Formula  Symmetry  Case  Method  Remark  Result  observed
InP (indium(III) phosphide)  -  -  PBE+D3  -  shear modulus (Hill average) 29.97 GPa; Young's modulus (Hill average) 77.23 GPa; elastic constant C11 86.30 GPa; elastic constant C12 48.10 GPa; elastic constant C44 40.53 GPa; Poisson's ratio (Hill average) 0.288  shear modulus 36.5 GPa (zincblende, isotropic polycrystal average), Young's modulus 92 GPa (zincblende, single crystal, 300 K, any direction within (111) plane, derived from measured elastic constants, ultrasound velocity), C11 101.1 GPa (zincblende, 300 K), C12 58 GPa (zincblende), C44 45.6 GPa (298 K), Poisson's ratio 0.36
(11$\bar{2}$0)-oriented ZrRuN$_2$ surface  R$\bar{3}$m, rhombohedral  9.9-Å-thick slab  r²SCAN+rVV10  -  theoretical band gap 0.0 eV  -
Cs$_2$RbTaO$_8$  I$\bar{4}$2m, tetragonal  arsenic on the oxygen site (7-fold site), 1 out of 16  SevenNet-0+D3(BJ) (machine-learned potential)  -  substitution energy 1.9 eV  -
YIn2AlN4  Cm  -  PBEsol  -  theoretical band gap 1.4 eV  -
Sn$_2$Ge$_6$S$_3$Se$_5$  Pm, monoclinic  nanosheet, 1 monolayer  LDA  doubtful  cleavage energy 0.4 J/m2  -
Pb2ZrTiO6  Pmm2  F substituting for O (next to 2 Ti), 1 in 24  PBEsol  -  substitution energy 0.1 eV  -
(110)-oriented Cs$_2$MoTlF$_6$ surface  Fm$\bar{3}$m, cubic  10.1-Å-thick slab  PBE  -  electron affinity 2.4 eV  -
HfNbN$_2$  P$\bar{6}$m2, hexagonal  oxygen on the nitrogen site, 1 out of 18  PBE  doubtful: it includes the strain energy of another functional's geometry  substitution energy -0.9 eV  -
Ge3Si3P4As2  -  sheet  PBEsol  -  lattice constant a 3.608 Å; lattice constant b 20.95 Å; height between the outermost atoms 4.981 Å  -
BiSbTe$_3$  -  neutral vacancy on the bismuth sublattice in a sheet, supercell of 20 atoms  LDA  doubtful: the moment doesn't fit the electron count, so bands are partly filled on this k-mesh  net spin moment of the cell 0.753 μB; largest spin moment on one atom 0.117 μB  -
Ga$_2$S$_3$ (gallium sesquisulfide)  R$\bar{3}$, rhombohedral  (11$\bar{2}$0) facet, 12.4-Å-thick slab  r²SCAN+rVV10  doubtful: the cells may differ in a second way, such as a distortion that only some of them made, so their differences needn't come from the stated change  surface energy 0.0 J/m2  -
Ti$_2$TaVGe$_4$Si$_4$  C222, orthorhombic  -  PBE  doubtful: it includes the strain energy of another functional's geometry  formation energy -0.4 eV/atom  -